When a (0 1 0)-oriented orthorhombic Ti2In surface [Cmcm] (film 14.4 angstroms in thickness) is calculated with GGA-PBEsol, the near-Fermi-level density of states (DOS, window half-width ≈ 0.2 eV) is 1.278 states/eV per atom. We ran HSE06 hybrid DFT on a (1 0 0)-oriented tetragonal NbFeNiGa surface [I-4m2] (film 7.7 angstroms in thickness) and found that its near-Fermi-level density of states (DOS, window half-width ≈ 0.2 eV) is 0.613 states/eV per atom. We ran MGGAC on a (1 0 0)-oriented orthorhombic ZrCoSi3 surface [Cmmm] (film 7.6 angstroms in thickness) and found that its near-Fermi-level density of states (DOS, window half-width ≈ 0.2 eV) is 0.617 states/eV per atom. When a (11-20)-oriented rhombohedral BaNi3 surface [R-3m] (film 10.2 angstroms in thickness) is calculated with r2SCAN meta-GGA (remark: doubtful: the cells may be in different spin or electronic states, so their differences needn't come from the stated change), the near-Fermi-level density of states (DOS, window half-width ≈ 0.2 eV) is 1.126 states/eV per atom. We ran HSE06 hybrid DFT on orthorhombic MgHf2In3 [Cmmm] and found that its near-Fermi-level density of states (DOS, window half-width ≈ 0.2 eV) is 0.294 states/eV per atom. We ran r²SCAN+rVV10 on cubic Ti2Rh6B [Fm-3m] and found that its near-Fermi-level density of states (DOS, window half-width ≈ 0.2 eV) is 0.552 states/eV per atom. We ran mBEEF on a (11-20)-oriented rhombohedral VMo2C2 surface [R-3m] (film 10.3 angstroms in thickness) and found that its near-Fermi-level density of states (DOS, window half-width ≈ 0.2 eV) is 0.673 states/eV per atom. When a (1 0 0)-oriented tetragonal Sc5SiTe4 surface [I4/m] (film 9.1 angstroms in thickness) is calculated with r²SCAN+D3(BJ)-ATM, the near-Fermi-level density of states (DOS, window half-width ≈ 0.2 eV) is 0.594 states/eV per atom. When a (1 0 0)-oriented tetragonal TiAgAl2 surface [I-4m2] (film 5.8 angstroms in thickness) is calculated with WC, the near-Fermi-level density of states (DOS, window half-width ≈ 0.2 eV) is 0.978 states/eV per atom. When tetragonal YPt2Cu [I4/mmm] is calculated with MS-PBEl, the near-Fermi-level density of states (DOS, window half-width ≈ 0.2 eV) is 0.313 states/eV per atom and the ⟨vF⟩ is 6.671 10⁵ m/s. We ran optB86b-vdW on the (110) surface of HfIr2Zn [Fm-3m] (8.8 Å film) and found that its near-Fermi-level density of states (DOS, window half-width ≈ 0.2 eV) is 0.469 states/eV per atom. We ran HSE06 hybrid DFT on a (1 1 0)-oriented tetragonal HfZr2TiN4 surface [P4mm] (film 4.5 angstroms in thickness) and found that its near-Fermi-level density of states (DOS, window half-width ≈ 0.2 eV) is 0.384 states/eV per atom. When a (0 1 0)-oriented monoclinic ZrTi2Nb6 surface [C2/m] (film 9.2 angstroms in thickness) is calculated with r2SCAN meta-GGA, the near-Fermi-level density of states (DOS, window half-width ≈ 0.2 eV) is 1.358 states/eV per atom. When orthorhombic La2AlSi [Amm2] is calculated with DFT-LDA, the near-Fermi-level density of states (DOS, window half-width ≈ 0.2 eV) is 0.950 states/eV per atom and the ⟨vF⟩ is 2.596 10⁵ m/s. When a (100) slab of CoCu2Al4 (~12 Å thick, indexed on the ordered crystal's axes, outermost Al replaced by Sn) is calculated with r2SCAN meta-GGA, the near-Fermi-level density of states (DOS, window half-width ≈ 0.2 eV) is 0.487 states/eV per atom. When a (0 1 0)-oriented monoclinic PtAg3 surface [C2/m] (film 7.1 angstroms in thickness) is calculated with r2SCAN meta-GGA, the near-Fermi-level density of states (DOS, window half-width ≈ 0.2 eV) is 0.252 states/eV per atom. When tetragonal VNi [P4/nmm] is calculated with r²SCAN+rVV10, the near-Fermi-level density of states (DOS, window half-width ≈ 0.2 eV) is 0.756 states/eV per atom and the ⟨vF⟩ is 3.102 10⁵ m/s. When a (1 0 0)-oriented tetragonal LaIrPtSi2 surface [P4/nmm] (film 6.3 angstroms in thickness) is calculated with r2SCAN meta-GGA, the near-Fermi-level density of states (DOS, window half-width ≈ 0.2 eV) is 0.652 states/eV per atom. We ran SOGGA on a (1 0 0)-oriented tetragonal VW8 surface [I4/mmm] (film 18.8 angstroms in thickness) and found that its near-Fermi-level density of states (DOS, window half-width ≈ 0.2 eV) is 0.637 states/eV per atom. We ran HISS on a (0001)-oriented trigonal Mg2ScPd2 surface [P-3m1] (film 11.0 angstroms in thickness) (remark: doubtful) and found that its near-Fermi-level density of states (DOS, window half-width ≈ 0.2 eV) is 0.484 states/eV per atom. We ran HSE06 hybrid DFT on the (110) surface of LaAu2 [Imma] (7.8 Å film) and found that its near-Fermi-level density of states (DOS, window half-width ≈ 0.2 eV) is 0.582 states/eV per atom. When a (1 0 0)-oriented orthorhombic Sc5Bi surface [Cmmm] (film 6.7 angstroms in thickness) is calculated with DFT-LDA, the near-Fermi-level density of states (DOS, window half-width ≈ 0.2 eV) is 1.948 states/eV per atom. When tetragonal U2Co2Al [P4/mbm] is calculated with r2SCAN meta-GGA, the near-Fermi-level density of states (DOS, window half-width ≈ 0.2 eV) is 1.474 states/eV per atom. We ran r2SCAN meta-GGA on the (10-10) surface of Hf3Ir3GaGe2 [P-62m] (16.9 Å film) and found that its near-Fermi-level density of states (DOS, window half-width ≈ 0.2 eV) is 0.435 states/eV per atom.